| compound | symmetry | case | functional | remark | result |
|---|---|---|---|---|---|
| baddeleyite (ZrO2) | - | O_i-O_i pair, charge +1, spin 1/2, about C1 symmetry, nucleus: Zr with 8 O at 2.05 to 2.83 Å, 2.83 Å from the atom with the most spin | HSE06 hybrid DFT | - | quadrupole coupling eQVzz/h of ⁹¹Zr -36.0 MHz; field-gradient asymmetry η 0.59; net spin on the atom (in its Voronoi cell) -0.003 electrons; net p spin on the atom (in its PAW sphere) 0.001 electrons; net d spin on the atom (in its PAW sphere) -0.004 electrons |
| ordered Hf0.5Zr0.5O2 | Pc, monoclinic | V_O-F_O pair, polar orthorhombic phase, Hf and Zr in alternate (001) planes, charge 0, spin 1/2, on the O site with 2 Hf and 1 Zr at a mean 2.11 Å and the O site with 2 Hf and 2 Zr at a mean 2.19 Å, about C1 symmetry, nucleus: Zr with 6 O at 2.05 to 2.27 Å, 3.53 Å from the atom with the most spin | PBEsol on HSE06 geometries | not checked against measurements | quadrupole coupling eQVzz/h of ⁹¹Zr -22.5 MHz |